Computed values

Ag2TiF6 in P-31m, Mn substituting for Ag, 1 in 6; DFT-PBEsol (remark: doubtful: the moment doesn't fit the electron count, so bands are partly filled on this k-mesh); M_tot per cell 4.519 Bohr magnetons; largest on-site spin moment 4.184 Bohr magnetons
LaSc5Rh4 in P4/mmm; rMS-RPBEl (remark: doubtful); N(E) within ~0.2 eV of E_F 0.596 states/eV per atom